Simulation summary

| compound | case | functional | remark | onset of the O K-edge absorption (where the cross-section reaches 0.25 Mb) [eV] | centroid of the O K-edge absorption (over 528 to 548 eV) [eV] | peak energy of the O K-edge absorption (1st of 2 peaks) [eV] | peak energy of the O K-edge absorption (2nd of 2 peaks) [eV] |
|---|---|---|---|---|---|---|---|
| amorphous InGaZnO4 generated with a cooling rate of 270 K/ps | O atom (neighbours Zn at 1.93 Å (which has 4 O), Zn at 1.97 Å (5 O), Zn at 2.03 Å (4 O), Zn at 2.03 Å (5 O)), quench 3, defect-free, rearranged to lower energy, 1 eV broadening, energies calibrated to expt. ZnO peak | r2SCAN with a full core hole | such values missed their lab check; a learned potential made the glass | 532.65 | 538.52 | 535.6 | 544.5 |